| formula | space group | case | method | remark | result | measured |
|---|---|---|---|---|---|---|
| MnFe4Al3 | P4/mmm, No. 123 | uniaxial strain ∥ [001]: +1% | DFT-PBEsol | doubtful | strain energy per atom 0.755 meV per atom | - |
| BaAl2TiO6 | R32, No. 155 | - | DFT (LDA) | - | orientationally averaged effective hole mass (harmonic average) 1.004 m_e | - |
| columbite-type stannic oxide | - | -1.5% (100) biaxial strain | HSE06+BSE | - | reflectance at 589 nm 12.47 %; RI at 589 nm 2.092 | unstrained SnO2 (P42/mnm): refractive index 1.997 (at 589 nm) |
| AuGa4Sb | R-3m | on the lattice of AuSn4Sb | HLE17 | - | density of states within about 0.2 eV of the Fermi energy 0.503 states/eV per atom | - |
| Ca2NF (calcium nitride fluoride) | Fd-3m, No. 227 | - | PET-MAD-S 1.6 (machine-learned potential) | - | formation enthalpy -2.28 eV atom⁻¹ | - |
| Zr2S2SeTe | P21/m | - | DFT-PBEsol | - | formation enthalpy -1.34 eV atom⁻¹ | - |
| Mg2AuAlTe4 | I-42m | - | DFT-PBEsol | without LO-TO splitting | highest phonon wavenumber at q = 0 (without LO–TO splitting) 304 cm^-1 | - |
| V2IrNi2Si4 | P3m1, No. 156 | - | SevenNet-l3i5 (machine-learned potential) | - | cell volume per atom 14.2 Å³/atom | - |